Simulation summary

Q: What does r2SCAN+rVV10 give for the reaction Nb-O + HF → Nb-F + H-O of one molecule with one Nb-O bond in Nb₂O₅ in non-crystalline form (product of attack on a representative 2 Å Nb–O bond, attacked Nb initially coordinated by 6 O, leaving O by 2 Nb at 163° to that bond) (remark: a learned potential made the glass; other bonds change too; the attacked bond doesn't fully break)?
A: The Bader charge on Nb at the site of attack is 2.86 e, the Bader charge on the leaving O atom is -1.25 e, the atoms-in-molecules (AIM) net charge of the molecule's fluorine is -0.74 e and the net atomic charge of the transferred H from Bader analysis is 0.62 e.